Computed values

r2SCAN meta-GGA predicts that a freestanding sheet of Ag2I6Tc in R-3 (2 layers) has a work function Φ of 5.65 eV.

DFT (PBEsol) predicts that the (11-20) N2OSnTi4 surface in P-6m2 (7.6 Å film) has a work function Φ of 3.50 eV.

DFT (PBEsol) gives a film with its surfaces parallel to the (100) planes of FeIr2Pt (about 8 Å thick, with Mn for the outermost Fe) a work function Φ of 5.21 eV.

BEEF-vdW gives the (100) Cu2InPd2Sn surface in I4mm (3.8 Å film) a work function Φ of 4.65 eV.

HSEsol predicts that the (11-20) surface of TaNb2WC4 in R3m (7.8 Å film) has a work function Φ of 4.05 eV.

DFT (PBEsol) gives the (11-20) In2Mg7 surface in P-31m (8.3 Å film) (remark: doubtful: the cells may differ in a second way, such as a distortion that only some of them made, so their differences needn't come from the stated change) a work function Φ of 3.64 eV.

HSE03 gives the (110) AuMg4Pd5 surface in P4/mmm (6.8 Å film) a work function Φ of 4.27 eV.

r2SCAN meta-GGA predicts that the (100) IrMg2Si2 surface in P4/mbm (15.5 Å film) has a work function Φ of 4.08 eV.

HSE06 hybrid DFT gives the (010) IrTe6V2 surface in C2/m (4.0 Å film) (remark: doubtful) a work function Φ of 5.12 eV.

BEEF-vdW predicts that the (10-10) Al3Ti2Zn surface in P63/mmc (13.3 Å film) has a work function Φ of 4.32 eV.

HSE06 hybrid DFT predicts that the (11-20) La2PdPt3Sn2 surface in P3m1 (4.6 Å film) has a work function Φ of 3.18 eV.

HSE06 hybrid DFT predicts that the (11-20) CoNi2Pd surface in P-6m2 (7.7 Å film) (remark: doubtful: the run may have ended in a false, metastable or unconverged electronic or spin state) has a work function Φ of 4.34 eV.

r²SCAN+rVV10 predicts that the (100) surface of NiAgZn4 in C2/m (8.6 Å film) has a work function Φ of 3.76 eV.

r2SCAN meta-GGA gives the (100) Co2Mg3Y2 surface in Cmmm (7.4 Å film) a work function Φ of 3.38 eV.

DFT-LDA gives the (101) surface of ScHfAg4 in P4/mmm (13.0 Å film) a work function Φ of 4.69 eV.

optPBE-vdW gives the (101) Cu4MoPt5 surface in P4/mmm (8.2 Å film) a work function Φ of 5.14 eV.

BEEF-vdW gives the (100) CoFePt2 surface in I4/mmm (3.8 Å film) a work function Φ of 5.20 eV.

r²SCAN+D3(BJ) predicts that the (110) surface of Y4TaN5 in I4 (21.1 Å film) has a work function Φ of 2.64 eV.

DFT-LDA predicts that a sheet of ZrTe3 in P21/m (1 layer) (remark: doubtful) has a work function Φ of 5.07 eV.

HSE06 hybrid DFT predicts that the (010) surface of YNb2O6 in C2/m (3.8 Å film) has a work function Φ of 3.70 eV.

DFT-LDA gives a freestanding sheet of S3Se2TeZr3 in Cm (2 layers) (remark: doubtful) a work function Φ of 5.28 eV.

r2SCAN meta-GGA gives a film with its surfaces parallel to the (110) planes of CTaZr (about 9 Å thick (on the ordered crystal's own axes), with B for the outermost C) a work function Φ of 3.25 eV.

DFT-LDA predicts that the (100) Rh2ScSi2 surface in I4/mmm (7.9 Å film) has a work function Φ of 4.47 eV.

AM05 gives the (100) Ga2S4Sb surface in I4/m (10.8 Å film) a work function Φ of 5.42 eV.

optPBE-vdW gives the (100) ordered Cd0.8Hg0.2O surface in C2/m (14.4 Å film) a work function Φ of 4.95 eV.

r²SCAN+D3(BJ) gives the (010) Ba2IrO3 surface in Immm (8.0 Å film) a work function Φ of 2.27 eV.

r2SCAN meta-GGA predicts that the (0001) surface of Ta2Mo3 in R-3m (13.9 Å film) has a work function Φ of 3.77 eV.

DFT (PBEsol) predicts that a film with its surfaces parallel to the (0001) planes of Pd3Rh2 (about 11 Å thick ({111} on the underlying cubic axes), with Ru for the outermost Rh) has a work function Φ of 5.40 eV.

r2SCAN meta-GGA gives the (110) Al3Co2Ti surface in P4/mmm (7.9 Å film) a work function Φ of 4.60 eV.

BEEF-vdW gives the (100) surface of ReGa3 in P42/mnm (12.9 Å film) a work function Φ of 4.49 eV.

r2SCAN meta-GGA predicts that the (110) surface of Fe2Ir3Zn in P4/mmm (7.6 Å film) (remark: doubtful) has a work function Φ of 4.97 eV.

HSE06 hybrid DFT predicts that Sn substituting for Ga in a sheet of In3GaSe3S (1 in 4) has a work function Φ of 4.62 eV.